amorphous SiO2 of low density, one Xe atom, at one cell's bottleneck, in a ring of 10 Si and 10 O atoms, centred 2.88 Å from the nearest atom of the undisturbed glass, closest contact Xe to O 3.08 Å by rev-vdW-DF2 on r²SCAN+rVV10 geometries (remark: not checked against measurements; the glass is a bond-switching model; the top is approximate, as no saddle converged) => overall permeation barrier along the optimal minimum-energy path (MEP) through the glass, referenced to the isolated gas species 0.31 eV, migration barrier from the lowest-energy site to the highest saddle point on the most favorable path through the glass 0.67 eV
amorphous organosilica (SiCOH) with a quarter of its siloxane linkages replaced by Si-CH2-Si (represented by Si32C16O48H32), one H2 molecule by r²SCAN+rVV10 (remark: not checked against measurements; the glass is a bond-switching model; in some cells the top is approximate, as no saddle converged) => median permeation barrier over 5 cells (highest point on the lowest-barrier path through the glass, relative to the free gas) 0.23 eV, ZPE-corrected permeation barrier (highest point on the lowest-barrier path through the glass, relative to the free gas, median of 5 cells) 0.32 eV, median diffusion barrier over 5 cells (highest point on the lowest-barrier path through the glass, relative to the lowest-energy site) 0.35 eV, E_diff incl. ZPE (top of easiest path through the glass vs. lowest site, median of 5 cells) 0.39 eV
Si4O5N2 glass, one triplet O2 molecule, bottleneck site of one cell, centred 2.01 Å from the nearest atom of the original gas-free glass, encircled by 6 Si, 1 N and 5 O ring atoms, nearest contact oxygen to oxygen at 2.48 Å by r²SCAN+rVV10 (remark: not checked against measurements; a learned potential made the glass; the search can miss sites where the gas takes an electron or reacts) => overall permeation barrier along the optimal minimum-energy path (MEP) through the glass, referenced to the isolated gas species 1.21 eV, migration barrier from the lowest-energy site to the highest saddle point on the most favorable path through the glass 1.52 eV, zero-point energy correction to the permeation barrier 0.06 eV
amorphous silicon oxycarbide with 9% C and no H (modelled as Si42C10O64), one CO2 molecule, at one cell's bottleneck, in a ring of 9 Si and 9 O atoms, centred 2.43 Å from the nearest atom of the undisturbed glass, closest contact C to O 2.52 Å by r²SCAN+rVV10 (remark: not checked against measurements; the glass is a bond-switching model; for the intact gas, which may also react with the glass) => overall permeation barrier along the optimal minimum-energy path (MEP) through the glass, referenced to the isolated gas species 0.14 eV, migration barrier from the lowest-energy site to the highest saddle point on the most favorable path through the glass 0.65 eV, zero-point energy correction to the permeation barrier 0.04 eV